Computed values

otherwise H-covered Si(001)-2×1, with its top two layers of Ge, reaction B2H6(g) → BH3* + BH3(g) (dissociative adsorption) at the two atoms of one dimer (bare Ge and bare Ge), 2.36 nm² surface cell; r2SCAN+rVV10; bond distance of the new B-Ge bond in the product state 2.30 Å